compound & symmetry & theory & remark & V/N [Å^3/atom] \\
\hline
ThIrAl & P-62m & DFT-r2SCAN & - & 20.6 \\
BaSn2Te3 & C2/m & PET-MAD-S 1.6 (machine-learned potential) & - & 36.2 \\
Bi$_{2}$NiF$_{8}$ & C2/m & rVV10 & not the ground state & 13.3 \\
In$_{5}$NiCo$_{4}$ & P4/mmm & DFT-PBEsol & - & 14.6 \\